Computed values

P6/mmm TaB2(10-11) on P63/mmc SrAgP(10-12) was studied in r²SCAN+rVV10 with HSE06 band edges (remark: this method failed a lab check: a barrier's change between two metals on one substrate), where its Schottky barrier to the conduction band equals 0.68 eV and its Schottky barrier to the valence band equals 0.27 eV.

Within r2SCAN meta-GGA, Zr<sub>2</sub>Rh on a diamond (001) substrate is found to have an interface energy per unit area of 3.11 J/m².

crystalline TiC on amorphous Al2O3 was studied in r2SCAN meta-GGA (remark: a learned potential made the glass), where its work function of the metal surface exposed by separating the interface equals 4.470 eV and its work of separation with slabs frozen at the interface geometry equals 1.114 J/m².

NiSi(101)/Si(111), H interstitial at the interface (1.95×10¹⁴ per cm²) was studied in HSE06 hybrid DFT (remark: an idealized interface; the same calculation in r2SCAN failed its lab check), where its energy of the interstitial configuration in the interior of silicon, measured from the primary interface site equals 1.81 eV, its energy change on moving from the main interface site to an interstitial site in the interface equals 0.00 eV and its energy of an interstitial in bulk NiSi relative to the main interface site equals 0.96 eV.

Within r2SCAN meta-GGA, the Pt/SiO<sub>2</sub> interface (remark: a learned potential made the glass) is found to have a Φ<sub>m</sub>,eff of 5.114 eV, a work function of the metal surface exposed by separating the interface of 5.383 eV and a work of separation with slabs frozen at the interface geometry of 0.415 J/m².

Ni3Au on amorphous Al2O3 was studied in r2SCAN meta-GGA (remark: a learned potential made the glass), where its work function of the metal surface exposed by separating the interface equals 4.706 eV and its work of separation with slabs frozen at the interface geometry equals 0.852 J/m².

I4mm BaSrTi2O6(100) [perovskite (110)] on R-3c LaAlO3(10-14) was studied in r²SCAN+rVV10 with HSE06 band edges, where its E<sub>v</sub>(BaSrTi<sub>2</sub>O<sub>6</sub>) - E<sub>v</sub>(LaAlO<sub>3</sub>) equals 0.05 eV and its E<sub>c</sub>(BaSrTi<sub>2</sub>O<sub>6</sub>) - E<sub>c</sub>(LaAlO<sub>3</sub>) equals -1.89 eV.

Sc<sub>5</sub>Si<sub>3</sub> on an InAlAs<sub>2</sub> (001) substrate was studied in r2SCAN meta-GGA, where its interface energy per unit area equals -0.37 J/m².

Within r²SCAN+rVV10, a film of tetragonal Zn<sub>3</sub>P<sub>2</sub> (100) on hexagonal Si<sub>3</sub>N<sub>4</sub> (10-10) is found to have a work of separation (WoS) of 1.75 J/m², a minimum atom–atom distance between film and substrate of 1.95 Å and an interface dipole of -1.04 eV.

a film of cubic LuPd (110) on trigonal SnSe<sub>2</sub> (0001) was studied in r²SCAN+rVV10, where its minimum atom–atom distance between film and substrate equals 2.45 Å and its interface dipole equals -1.93 eV.

Within HSE06+SOC, the Al<sub>x</sub>Ga<sub>1−x</sub>Sb (x = 0.875)/In<sub>x</sub>Al<sub>1−x</sub>Sb (x = 0.375) heterojunction, strained to GaSb (001) is found to have an E<sub>c</sub>(In<sub>0.375</sub>Al<sub>0.625</sub>Sb) - E<sub>c</sub>(Al<sub>0.875</sub>Ga<sub>0.125</sub>Sb) of 0.008 eV, an E<sub>v</sub>(Al<sub>0.875</sub>Ga<sub>0.125</sub>Sb) - E<sub>v</sub>(In<sub>0.375</sub>Al<sub>0.625</sub>Sb) of -0.222 eV, a computed band gap E<sub>g</sub> of Al<sub>0.875</sub>Ga<sub>0.125</sub>Sb of 1.394 eV and a computed band gap E<sub>g</sub> of In<sub>0.375</sub>Al<sub>0.625</sub>Sb of 1.180 eV.

Within r²SCAN+rVV10, a film of hexagonal La (0001) on tetragonal HgI<sub>2</sub> (001) is found to have a minimum atom–atom distance between film and substrate of 3.14 Å and an interface dipole of -1.15 eV.

Within r²SCAN+rVV10, a film of tetragonal Y<sub>2</sub>BiO<sub>2</sub> (103) on MAX-phase Ti<sub>2</sub>AlN (0001) is found to have a work of separation (WoS) of 2.57 J/m², a minimum atom–atom distance between film and substrate of 2.08 Å and a contact potential difference V<sub>CPD</sub> of -1.24 eV.

cubic CoAl (110) on an orthorhombic InGaN<sub>2</sub> (100) [wurtzite (11-20)] substrate was studied in r²SCAN+rVV10 with HSE06 band edges (remark: this method failed a lab check: a barrier's change between two metals on one substrate), where its Schottky barrier to the conduction band equals -0.31 eV and its Schottky barrier to the valence band equals 1.90 eV.

Within r2SCAN meta-GGA, HfNi<sub>2</sub>Ga on a c-BN (001) substrate is found to have an interface energy per unit area of 3.74 J/m².

P-4m2 Ga2AsP(100) [zincblende (110)] on P4/nmm BaHfN2(001) was studied in r²SCAN+rVV10 with HSE06 band edges, where its E<sub>v</sub>(Ga<sub>2</sub>AsP) - E<sub>v</sub>(BaHfN<sub>2</sub>) equals -0.98 eV and its E<sub>c</sub>(Ga<sub>2</sub>AsP) - E<sub>c</sub>(BaHfN<sub>2</sub>) equals -1.36 eV.

Within r²SCAN+rVV10, a film of cubic AlP (110) on tetragonal ZnSnP<sub>2</sub> (110) is found to have an interfacial separation energy per unit area of 2.06 J/m², a d<sub>min</sub> across the interface of 2.36 Å and an interface dipole of -0.02 eV.

I-42d CdSnP2(100) on F-43m AlAs(100), fit 2 was studied in r²SCAN+rVV10, where its d<sub>min</sub> across the interface equals 2.32 Å.

Pmmn RuB2(110) on Cmme Pb2OClF(001) was studied in r²SCAN+rVV10 (remark: this method failed a lab check: work of separation), where its work of separation (WoS) equals 0.99 J/m².

Within r2SCAN meta-GGA, Ta on a Si (110) substrate is found to have an interface energy per unit area of 0.28 J/m².

Within r²SCAN with HSE06 band edges, ZrW<sub>2</sub> on a H-terminated diamond (001) substrate (remark: this method failed its lab check) is found to have a Schottky barrier to the conduction band of 4.04 eV and a Schottky barrier to the valence band of 1.26 eV.

Within HSE06+SOC, the Al<sub>x</sub>Ga<sub>1−x</sub>N (x = 0.3125)/Al<sub>x</sub>Ga<sub>1−x</sub>N (x = 0.9375) heterojunction, strained to GaN (0001) is found to have an E<sub>c</sub>(Al<sub>0.9375</sub>Ga<sub>0.0625</sub>N) - E<sub>c</sub>(Al<sub>0.3125</sub>Ga<sub>0.6875</sub>N) of 0.887 eV, a computed band gap E<sub>g</sub> of Al<sub>0.3125</sub>Ga<sub>0.6875</sub>N of 3.795 eV and a computed band gap E<sub>g</sub> of Al<sub>0.9375</sub>Ga<sub>0.0625</sub>N of 4.930 eV.

C49-TiSi2 on ZnSe(110) was studied in r²SCAN with HSE06 band edges (remark: this method failed a lab check: a barrier's change between two contacts on one III–V crystal; this method failed a lab check: a barrier's change between two nitrides or other such compounds on Si or Ge), where its Schottky barrier to the conduction band equals 0.75 eV and its Schottky barrier to the valence band equals 1.54 eV.

Within HSE06+SOC, Si0.03125Ge0.96875/Si0.40625Ge0.59375 on Si(001) is found to have an E<sub>c</sub>(Si<sub>0.40625</sub>Ge<sub>0.59375</sub>) - E<sub>c</sub>(Si<sub>0.03125</sub>Ge<sub>0.96875</sub>) of -0.164 eV, an E<sub>v</sub>(Si<sub>0.03125</sub>Ge<sub>0.96875</sub>) - E<sub>v</sub>(Si<sub>0.40625</sub>Ge<sub>0.59375</sub>) of 0.394 eV, a computed band gap E<sub>g</sub> of Si<sub>0.03125</sub>Ge<sub>0.96875</sub> of 0.483 eV and a computed band gap E<sub>g</sub> of Si<sub>0.40625</sub>Ge<sub>0.59375</sub> of 0.713 eV.